amorphous InGaZnO4 of low density (5.24 g/cm³), O atom (bonded to 1 In, 1 Ga and 1 Zn; 2.79 Å from the defect) at an O vacancy holding one H (charge +1; as H on metal; the missing O was bonded to 2 Ga and 2 Zn; nearest metals Ga at 1.8 Å, Ga at 1.9 Å, Zn at 2.6 Å, Zn at 3.3 Å and Zn at 3.6 Å) | HSE06 on r²SCAN geometries (remark: such values missed their lab check; a learned potential made the glass) | C_Q (e²qQ/h) of ¹⁷O: -5.62 MHz